Computed values

ωB97M-V/SMD//B3LYP-D4 run on HF attack on a SiHF2-GeH3 cluster representing SiGe with Si–Ge bond rupture in aqueous medium, associative pathway, 3 additional explicit waters, etchant concentration 1 mol/L (remark: this method missed its lab check) finished: electronic energy of the pre-reaction complex with respect to the separated reactants = -22.4 kJ/mol, ΔEel(separated reactants → TS1, Si–F formation + H transfer) = -20.3 kJ/mol, ΔE_elec of the first intermediate (adduct) vs. separated reactants = -44.5 kJ/mol, electronic energy of the silicon–germanium bond cleavage transition state (TS2) referenced to the infinitely separated reactants = 18.6 kJ/mol, electronic energy of the bond-cleaved second intermediate (new substituent at the center) measured from the reactants at infinite separation = 7.9 kJ/mol, third transition-state electronic energy for 2 hydrogen transfers, referenced to infinitely separated reactants = 12.1 kJ/mol